DFT results

With transition-state theory on rev-vdW-DF2//r²SCAN+rVV10 (no better than guessing on published processes), we obtain for the initial uptake of (cyclopentadienyl)tris(dimethylamido)hafnium after the inhibitor trimethoxy(phenyl)silane (100 Pa; a layer with a one-molecule gap in each cell wherever it stays) on clean W(110) surface versus an a-SiO2 surface with 4.1 OH groups per nm² (precursor pressure of 10 Pa) (remark: this method missed its lab check on sticking probabilities; first steps on ideal surfaces, not a film's selectivity; one patch of a glass that a learned potential made; the slab has a lower form; this approach missed its lab check on selectivity; uptake on W(110) may be too high) a log10[uptake rate on W(110) / uptake rate on SiO2] at 150 °C of 0.0, a log10[uptake rate on W(110) / uptake rate on SiO2] at 250 °C of -0.6 and a log10[uptake rate on W(110) / uptake rate on SiO2] at 350 °C of -2.1.